DFT results

Compound  Symmetry  Case  Theory  Remark  Result
MoSSe  P63mc  sheet, 2 layers  SevenNet-l3i5+D3(BJ) (machine-learned potential)  -  cleaving energy 0.54 J/m²
chalcopyrite MgGeP2  -  neutral phosphorus vacancy defect, 32-atom cell  PBEsol  -  net spin magnetization integrated over the cell 0.924 μ_B; maximum site-projected spin moment 0.099 μ_B
BiSb3Se2Te4(010)  Cm, monoclinic  8.4 Å film  PBE  -  VBM depth below vacuum 5.12 eV
In3Al3Sb2PAs3  P31m  -  PBE  -  average electron effective mass 0.04 m_e
Au2S3(010)  Fdd2, orthorhombic  3.6 Å film  PBE  doubtful: the gap is so narrow that the bands may be crossed or inverted  calculated energy gap 0.02 eV
ScInAl2O6  R3, rhombohedral  neutral aluminum vacancy defect (site 1 of 2), 40-atom cell, from the pure elements  PBEsol  -  E_f 12.13 eV
thortveitite-type Lu2Si2O7(110)  -  10.6 Å film  PBE  -  conduction band minimum below the vacuum level 2.42 eV
rocksalt ScS(001)  -  15.4 Å film  PBEsol  -  electron work function 2.94 eV